{"formula": "In6WO12", "sg": "R-3, #148", "case": "under biaxial strain of +1.5% in the (11-20) plane, other dimensions fixed", "xc": "HSE06", "average distance from each atom to its closest neighbor [angstrom]": 2.030, "shortest In nearest-neighbour distance [angstrom]": 2.079, "distance from indium to the furthest atom in its first coordination sphere [angstrom]": 2.326}
{"formula": "ZnBiNO", "sg": "P4/nmm", "case": "at 12 GPa", "xc": "HSE06", "calculated direct band gap [eV]": 1.641, "median photon energy hν for optical transitions [eV]": 5.538}
{"formula": "TiSn2TaO6", "sg": "Fm-3m, #225", "xc": "HSE06", "calculated band gap [eV]": 0.00}
{"formula": "VW", "sg": "Pm-3m, #221", "xc": "PBEsol", "density of states within about 0.2 eV of the Fermi energy [states/eV per atom]": 0.793, "mean Fermi velocity ⟨vF⟩ [10⁵ m/s]": 5.930, "Hill shear modulus [GPa]": 72.12, "modulus of elasticity (Hill average) [GPa]": 198.4, "relative energy E_rel (reference: Cmmm structure) [meV atom⁻¹]": -13.70, "ν (Hill average)": 0.376}